Calculated properties

Within r2SCAN+rVV10, the reaction O-H* + HfCp(OMe)3 → O-Hf(OMe)3* + CpH (HfCp(OMe)3 = (cyclopentadienyl)trimethoxohafnium) on amorphous Al2O3 with 7.2 OH per nm² (1.11 nm² cell) (remark: crowded by its periodic images; one patch of a glass that a learned potential made; other bonds change too; the slab has a lower form) is found to have a Bader net atomic charge of the reacting H at the saddle point of 0.41 e and a Bader net atomic charge of the reacting Hf at the saddle point of 2.68 e.
Within r2SCAN+rVV10, the reaction O-H* + hexyne → O-(hexyne·H)* (hexyne = 3-hexyne) on a-HfO$_{2}$ with an OH site density of 6.7 sites/nm² (in-plane cell area 1.19 nm²) (remark: one patch of a glass that a learned potential made) is found to have a Bader net atomic charge of the reacting H at the saddle point of 0.62 e and a Bader net atomic charge of the reacting C at the saddle point of -0.40 e.
The reaction O-H* + Hf(MeCp)2Me(OMe) → O-Hf(MeCp)2Me* + MeOH (Hf(MeCp)2Me(OMe) = methoxo(methyl)bis(methylcyclopentadienyl)hafnium) on a-SiO$_{2}$ with an OH site density of 4.1 sites/nm² (in-plane cell area 1.45 nm²) was studied in r2SCAN+rVV10 (remark: one patch of a glass that a learned potential made; the reference surface relaxed to a lower form; the slab has a lower form), where its Bader net atomic charge of the reacting H at the saddle point equals 0.64 e and its Bader net atomic charge of the reacting Hf at the saddle point equals 2.24 e.
The reaction N-H* + Hf(NMe2)4 → N-Hf(NMe2)3* + HNMe2 (Hf(NMe2)4 = tetrakis(dimethylamido)hafnium) at a full inhibitor layer of dichlorodimethylsilane (bound by SiMe2Cl2 + H* → SiC2H6Cl* + HCl; 2.6 per nm²) on NH$_{2}$/NH-terminated amorphous Si$_{3}$N$_{4}$ (4.3 NH$_{2}$/nm², 4.3 NH/nm²) (in-plane cell area 1.16 nm²) was studied in r2SCAN+rVV10 (remark: one patch of a glass that a learned potential made; the slab has a lower form), where its Bader net atomic charge of the reacting H at the saddle point equals 0.47 e and its Bader net atomic charge of the reacting Hf at the saddle point equals 2.42 e.
The reaction O-H* + HfCl4 → O-HfCl3* + HCl at a full inhibitor layer of acetylacetone (enol) (bound by Hacac + OH* → C5H7O2* + H2O; 2.0 per nm²) on a-TiO$_{2}$ with an OH site density of 4.1 sites/nm² (in-plane cell area 1.46 nm²) was studied in r2SCAN+rVV10 (remark: one patch of a glass that a learned potential made), where its Bader net atomic charge of the reacting H at the saddle point equals 0.59 e, its Bader net atomic charge of the reacting Hf at the saddle point equals 2.55 e and its Bader net atomic charge of the reacting Cl at the saddle point equals -0.71 e.
The reaction SiHCl3(g) → SiCl3* + H* (dissociative adsorption) at two neighbouring atoms of a step's edge (bare Si and bare Si) on 4H-SiC(000$\bar{1}$) with bilayer-height steps and H termination away from the reaction site (in-plane supercell area 2.62 nm²) was studied in r2SCAN+rVV10 (remark: a structure isn't fully relaxed; its electronic state is in doubt), where its Bader net atomic charge on the reacting H atom, transition state equals -0.56 e.